{"compound": "ordered Sc₀.₆In₀.₄N", "space_group": "No. 71", "method": "PBE", "average electron effective mass [m_e]": 0.47}
{"compound": "YLuTa₂O₈", "space_group": "No. 3", "method": "PBE", "average electron effective mass [m_e]": 2.63}